Calculations on Zr2AgIn (I4/mmm) with r²SCAN yield a plasma frequency of 4.59 eV, a rms Fermi velocity of 5.21 ×10⁵ m/s, a resistivity times mean free path of 13.0 ×10⁻¹⁶ Ω m², a lowest plasma frequency of 3.14 eV, a highest plasma frequency of 5.16 eV and a resistivity times mean free path along best axis of 10.5 ×10⁻¹⁶ Ω m².
Calculations on Ca8CuSn2 (C2/m) with r²SCAN yield a plasma frequency of 2.14 eV, a rms Fermi velocity of 3.42 ×10⁵ m/s, a resistivity times mean free path of 38.7 ×10⁻¹⁶ Ω m², a lowest plasma frequency of 1.56 eV, a highest plasma frequency of 2.67 eV and a resistivity times mean free path along best axis of 25.0 ×10⁻¹⁶ Ω m².
With r²SCAN, we obtain for CaSc4Zn5 (P4/mmm) a plasma frequency of 3.88 eV, a rms Fermi velocity of 3.99 ×10⁵ m/s, a resistivity times mean free path of 14.0 ×10⁻¹⁶ Ω m², a lowest plasma frequency of 2.68 eV, a highest plasma frequency of 4.36 eV and a resistivity times mean free path along best axis of 11.5 ×10⁻¹⁶ Ω m².
With r²SCAN, we obtain for Ni2As (Cmc2_1) a plasma frequency of 2.94 eV, a rms Fermi velocity of 3.53 ×10⁵ m/s, a resistivity times mean free path of 21.5 ×10⁻¹⁶ Ω m², a lowest plasma frequency of 2.81 eV, a highest plasma frequency of 3.10 eV and a resistivity times mean free path along best axis of 19.6 ×10⁻¹⁶ Ω m².